According to r2SCAN, the complex formed by Hf-site Ti and Hf-site Zr in monoclinic hafnium(IV) oxide (charge 0) (remark: such values missed their lab check, which had only other elements) has a Hf 4f E_B(defective) − E_B(pristine) in the initial-state picture for an atom 2.7 Å from the defect centre of 0.03 eV, a Hf 4f E_B(defective) − E_B(pristine) in the initial-state picture for an atom 3.9 Å from the defect centre of -0.07 eV and a Hf 4f E_B(defective) − E_B(pristine) in the initial-state picture for an atom 4.1 Å from the defect centre of 0.11 eV.